Calculated properties

GaZnPt (space group No. 8) by r²SCAN -> enthalpy of formation -0.53 eV per atom
CsCaZrF7 (space group Cmcm) by r²SCAN -> Cs 5p electron count per atom (filled states) 6.0, occupied Cs 5p band center relative to the valence band maximum -4.13 eV, Zr 4d electron count per atom (filled states) 1.5, occupied Zr 4d band center relative to the valence band maximum -2.74 eV, F 2p electron count per atom (filled states) 5.7, occupied F 2p band center relative to the valence band maximum -1.61 eV
Ga₅Au₂Sr (space group No. 71) by r²SCAN -> Fermi-level DOS projected onto Sr 4d orbitals (per eV per Sr atom) 0.23, Fermi-level DOS projected onto Au 5d orbitals (per eV per Au atom) 0.10, Fermi-level DOS projected onto Ga 4s orbitals (per eV per Ga atom) 0.099, Fermi-level DOS projected onto Ga 4p orbitals (per eV per Ga atom) 0.27
Ga₃RhLa₂ (space group No. 8) by r²SCAN -> La 5d electron count per atom (filled states) 2.1, centre of gravity of the occupied La 5d states with respect to the Fermi energy -2.23 eV, La 4f electron count per atom (filled states) 0.2, centre of gravity of the occupied La 4f states with respect to the Fermi energy -1.46 eV, Rh 4d electron count per atom (filled states) 8.3, centre of gravity of the occupied Rh 4d states with respect to the Fermi energy -2.40 eV
HfCaTeO₆ (space group No. 163) by r²SCAN -> compression modulus 106 GPa
Sr₃RhCmO₆ (space group No. 167) by r2SCAN shifted to the HSE06 gap -> RI (long-wavelength limit) 2.09, electronic part of the relative permittivity (εel) 4.37, index of refraction n for 589 nm light 2.15, zero-frequency electronic birefringence Δn(0) 0.135, optical anisotropy Δn (589 nm) 0.154, V-number 26
MnLiKO₂ (space group No. 12) by r2SCAN+U -> pressure coefficient of the band gap dE_g/dP 53.2 meV/GPa, calculated band-gap deformation potential dE_g/d ln V -3.15 eV, calculated logarithmic volume derivative of the minimum direct bandgap -3.15 eV, volume dependence of the magnetic moment, ∂ln m/∂ln V 0.09, modulus of hydrostatic compression 59.2 GPa
WFe4Al (space group F-43m) by r²SCAN -> average atomic basin volume of tungsten from Bader analysis 18.5 Å³, average atomic basin volume of iron from Bader analysis 12.2 Å³, average atomic basin volume of aluminum from Bader analysis 8.6 Å³